## Mg₂NbO₃ (space group C2/m)
DFT-HSE06 results
formation energy: -2.42 eV per atom

## Ca2PdZnP2 (space group P-6m2)
DFT-HSE06 results
remark: doubtful: it includes the strain energy of another functional's geometry
formation energy: -0.96 eV per atom

## CsAgCaTe₂ (space group I4̄m2)
BLYP results
remark: doubtful: it includes the strain energy of another functional's geometry
formation energy: -1.12 eV per atom

## Ta2CoRu5 (space group I4/mmm)
OFR2 results
formation energy: -0.17 eV per atom

## Co4Ni2AlIn5 (space group I4/mmm)
DFT-HSE06 results
formation energy: 0.09 eV per atom

## LaPtAs (space group P6̄m2)
PBEsol+SOC results
formation energy: -1.28 eV per atom

## WInAl₂ (space group I4/mmm)
DFT-HSE06 results
formation energy: 0.24 eV per atom

## ZrMn₂Ti₃Nb₃Au₃ (space group Cmm2)
PET-OMat-S (machine-learned potential) results
formation energy: -0.18 eV per atom